Simulation summary

adsorbate-free Cu (111) facet, Cl atom (bonded to Al) of intact adsorbed AlCl3, coverage 1.14 per nm² / RPBE ΔSCF on r²SCAN+rVV10 geometries (remark: its lab check passed, but had no case like this) / Cl 2p3/2 binding energy (referenced to the Fermi level, calibrated to one measured line): 198.47 eV
4H-SiC (P6₃mc, no. 186), point defect Au(C), on the 2b site with 4 Si neighbours at a mean 1.88 Å / DD-RSH-CAM (remark: a further charge may be stable) / q_max (stable charge states): 3 e / lowest stable charge state: -1 e
gaseous Rh(PH3), name: (phosphine)rhodium / CCSD(T)//ωB97X-D3(BJ) (remark: not checked against measurements) / ionization energy without geometry relaxation: 7.10 eV / adiabatic ionization energy: 6.93 eV / EA_v: 0.35 eV
Au (Fm3̄m, no. 225), Ga on Au's site at the intrinsic stacking fault on (111) / r²SCAN (VASP) (remark: not checked against measurements) / segregation energy at the site closest to the fault plane (negative = bound): -0.038 eV
reaction HCOOH* → HCO* + OH* on Ru(0001) precovered with 1.3 (EtCp) per nm², 1.59 nm² cell / RPBE//rev-vdW-DF2 (remark: the clean surface's cell may differ in width) / transition-state energy relative to that on the clean surface, both referenced to the gas phase: 0.09 eV
STHs (O-O peroxide defect, q = +2) in a-In-Zn-O (In/Zn = 5/1), on atoms within a few Å of an O site at the top of the valence band, originally bonded to Zn at 1.97 Å, Zn at 1.98 Å, In at 2.18 Å, Zn at 2.19 Å, In at 2.61 Å / r²SCAN (remark: a learned potential made the glass; not checked against measurements, and a related check on crystals missed; one site in one model; the holes would rather be in the valence band) / (+2/0) charge transition level below the CBM: 0.85 eV / (+2/0) charge transition level above the VBM: -0.10 eV
acac* + H₂O₂* → Hacac* + OOH* on Rh(111), Hacac: acetylacetone (enol), acac: acetylacetonate / r²SCAN+rVV10//rev-vdW-DF2 (remark: the same calculation in rev-vdW-DF2 missed its lab check; the path may rise further; only an estimate, as no saddle converged; the slab's lower magnetic state isn't used) / activation energy relative to the separately adsorbed reactants: 0.00 eV
F segregated to the Σ75 (3 4̄ 0)/(2 1̄1 10) asymmetric grain boundary (52.2°) in fcc Ir, lowest arrangement found, 3.61 solute atoms per nm² / GGA-PBEsol (remark: not checked against measurements; the solute changed the boundary's structure) / ΔE_seg averaged per solute atom, reference most stable site in bulk Ir (negative = bound): -2.76 eV
amorphous In-Ga-Zn-O (In:Ga:Zn = 2:2:1), Ga atom (bonded to 5 O; 3.87 Å from the defect) at interstitial H (charge -1; as H on metal; nearest metals Zn at 1.6 Å, In at 1.9 Å, In at 3.0 Å, Zn at 3.3 Å and Zn at 3.3 Å) / r²SCAN (remark: such values missed their lab check; a learned potential made the glass; usually not the lowest form at this charge; includes a lasting rearrangement of the glass) / ⁷¹Ga quadrupolar coupling constant C_Q: 27.2 MHz / asymmetry parameter of the nuclear quadrupole interaction: 0.29
bixbyite In₂O₃, N(O)–Ge(In) pair, charge +3, spin 1/2, on the In site with 6 O at a mean 2.19 Å, about C1 symmetry, nucleus: O with 1 N at 1.35 Å and 2 In at 2.30 to 2.33 Å, 1.35 Å from the atom with the most spin / HSE / p-projected spin magnetization within the atom's PAW sphere: 0.176 electrons
Mo (Im3̄m, no. 229), jump of one solute Fe atom into a neighboring Mo vacancy, 2.73 Å jump with fractional vector 0.5, 0.5, 0.5 / r²SCAN (remark: not checked against measurements) / energy barrier Eb: 0.92 eV
cleavage of the Si–O bond by aqueous F⁻ in the Si(OSiH₃)(OH)₂-OH cluster model of SiO₂, 3 further explicit waters, etchant at 1 mol/L, associative path / r²SCAN-D4/SMD//B3LYP-D4 (remark: this method missed its lab check; the change with temperature is unreliable) / per-bond log10 TST rate (rate in s⁻¹) for 1 M etchant at T = 80 °C: 1.2
interstitial O in amorphous In-Ga-Zn oxide (In:Ga:Zn = 4:1:1), at a site where it rests at charge 0 as a peroxide ion, with O bonded to Ga at 1.89 Å, In at 2.26 Å, and O bonded to Zn at 1.98 Å, In at 2.21 Å, Ga at 2.21 Å, Fermi level at the conduction band minimum, against ½O2 / r²SCAN (remark: a learned potential made the glass; not checked against measurements, and a related check on crystals missed; a single hole may be bound too weakly; one site in one model; includes a lasting rearrangement of the glass) / formation energy of the defect in the -1 charge state: -0.07 eV
gas-phase dissociative ionization e⁻ + Si(CH2tBu)Cl3 → Si(CH2tBu)Cl2 + Cl⁺ + 2 e⁻ / r²SCAN-D4//ωB97X-D3(BJ) (remark: not checked against measurements) / thermochemical threshold at 0 K: 17.64 eV
atomic nitrogen adsorbed as a layer on Al-terminated θ-CuAl₂(001), 1.46 nm² cell / r²SCAN+rVV10//rev-vdW-DF2 (remark: not checked against measurements; the surface itself rearranges) / mean reaction energy per adsorbate for forming the adlayer from N₂(g), at 10.9 nm⁻²: -1.89 eV / mean reaction energy per adsorbate for forming the adlayer from N₂(g), at 13.7 nm⁻²: -1.64 eV
*TiI₃ → *TiI₂ + *I on the N/Ti-terminated TiN(100) facet / harmonic transition-state theory on r²SCAN+rVV10//rev-vdW-DF2 (remark: the same calculation in rev-vdW-DF2 missed its lab check on barriers; the saddle has no imaginary mode on a rigid slab) / log10 of the rate constant of the forward reaction in s⁻¹ at 200 °C: 6.2 / log10 of the rate constant of the forward reaction in s⁻¹ at 300 °C: 7.3 / log10 of the rate constant of the forward reaction in s⁻¹ at 400 °C: 8.1 / lg(k_rev/s⁻¹) at 300 °C, site-normalised, unit coverages: 11.1
reaction NiCp2* → Ni(cyclo[CCHCHCHCH])(Cp)* + H* on Ni/Si-terminated NiSi(111) precovered with 2.6 Si per nm², 1.54 nm² cell / RPBE//rev-vdW-DF2 / activation energy from the adsorbed reactant: 1.17 eV / transition-state energy referenced to the vapour-phase reactant: 0.73 eV / transition-state energy relative to that on the clean surface, both referenced to the gas phase: 0.27 eV
beta-Si₃N₄ (P6₃/m, no. 176), point defect Sb(Si), charge -1, Sb relaxed off the site, like an interstitial beside a vacancy, no free-carrier scattering, averaged over directions / PBEsol (partly with r²SCAN force constants) + T-matrix and Boltzmann transport (remark: the same calculation in r2SCAN missed its lab check on dopants that give free carriers; the defect's scattering is probably a little low; this method makes the pure crystal's conductivity far too high) / κL at 300 K with 1 × 10¹⁷ defects/cm³: 162 W m⁻¹ K⁻¹ / κ_lat(300 K) at a defect concentration of 1×10¹⁸ cm⁻³: 156 W m⁻¹ K⁻¹ / phononic thermal conductivity at 300 K with 1 × 10¹⁹ defects per cubic centimetre: 123 W m⁻¹ K⁻¹ / lattice thermal conductivity at 300 K for a defect concentration of 1 × 10²⁰ cm⁻³: 54.1 W m⁻¹ K⁻¹
Cu–Bi pair (neutral atoms, isolated), lowest electronic state found, head-on collision, by centre-of-mass energy / scalar-relativistic r²SCAN (remark: not checked against measurements; lacks spin-orbit coupling, which matters here) / r_min(E = 1 eV): 1.898 Å / r_min(E = 3 eV): 1.804 Å / r_min(E = 10 eV): 1.624 Å / r_min(E = 30 eV): 1.408 Å / r_min(E = 100 eV): 1.149 Å
polar orthorhombic (Pca21) HfO₂, (001) film at +3% biaxial strain, uniform polarization reversal with oxygen crossing the cation planes, through Pbcm / HSE06 on r²SCAN+rVV10 geometries / calculated electronic band gap (at the transition state): 5.4 eV
Al(Me-amd)(CH₃)* → Al(Me-amd)* + CH₃* on the Al/Co-terminated CoAl(110) surface, Me-amd: N,N'-dimethylacetamidinate / RPBE//rev-vdW-DF2 (remark: this method puts whole depositions too far uphill) / ΔEr (each adsorbed species calculated separately): -0.64 eV
the gas-phase ion-pair formation e⁻ + WCl4(OH) → WCl4⁺ + OH⁻ + e⁻ / ωB97M-V//ωB97X-D3(BJ) (remark: not checked against measurements) / thermochemical threshold at 0 K: 10.00 eV
free-standing rock-salt (Fm-3m) MgO(110) slab with 10 cation layers, 2×2 cell, with 1 × (O replaced by 2 Cl) on each face per 50 Å² cell / r²SCAN+rVV10 (remark: not checked against measurements; the k-mesh can miss a band edge) / electron affinity (EA) based on the bulk conduction band edge, averaged over the top and bottom surfaces: 1.33 eV
amorphous In-Ga-Zn oxide (In:Ga:Zn = 3:1:2), H on metal at interstitial H (charge -1) / LAK on r²SCAN geometries (remark: such values missed their lab check, which had only other elements; a learned potential made the glass; some sites aren't minima in HSE06; some sites include a lasting rearrangement of the glass; most sites probably have a lower form) / unsigned quadrupolar coupling C_Q of the ²H nucleus, average of 22 sites: 0.061 MHz / min abs(C_Q) for ²H over 22 sites: 0.027 MHz / max abs(C_Q) for ²H over 22 sites: 0.082 MHz / 1σ spread in the magnitude of C_Q(²H) across 22 sites: 0.013 MHz / size of the quadrupole coupling C_Q of ²H (mean over the 3 sites where it's bonded to 1 In): 0.060 MHz / size of the quadrupole coupling C_Q of ²H (mean over the 4 sites where it's bonded to 1 In and 1 Ga): 0.070 MHz